| Crystal | System | Theory | Remark | Result |
|---|---|---|---|---|
| reaction Ru(cymene)(tmm)* → Ru(cyclo[C(C(CH3)2)CHCHC(CH3)CHCH])(tmm)* + H* on Ru(0001) precovered with 3.8 NH per nm² | 1.59 nm² cell, cymene: p-cymene, tmm: trimethylenemethane | harmonic transition-state theory on rev-vdW-DF2 | this method missed its lab check on clean surfaces' barriers; may be too fast, as any rise to the separated fragments isn't counted | log10 of the forward rate constant in s⁻¹ (200 °C) 10.3; log10 of the forward rate constant in s⁻¹ (300 °C) 10.8; log10 of the forward rate constant in s⁻¹ (400 °C) 11.2 |
| amorphous indium gallium oxide with an atomic In:Ga ratio of 1:5 | Ga atom (bonded to 5 O at 1.86 to 2.21 Å), quenched, defect-free, sample ID 8 | r²SCAN with semicore states | such values missed their lab check; a learned potential made the glass | quadrupole coupling C_Q of ⁷¹Ga -26.6 MHz |